At the CCSD(T)//ωB97X-D3(BJ) level, the gas-phase dissociative electron attachment e⁻ + Rh(CNMe) → Rh + CNMe⁻ (as loosely held pieces) (CNMe: methyl isocyanide) (remark: not checked against measurements; some of this molecule's thresholds have a large triples correction; a ground state's spin is unsure; an atom's spin-orbit lowering may be too small) shows a thermochemical threshold energy at 0 K of 2.31 eV.